Simulation summary

Crystal  Symmetry  Theory  Bulk modulus [GPa]
Al<sub>4</sub>AsSb<sub>3</sub>  #160  SevenNet-0 (machine-learned potential)  52